Hf$_5$ScRu$_4$Ni$_2$ in No. 139 by MACE-MPA-0 (machine-learned potential) -> volume 16.7 Å³/atom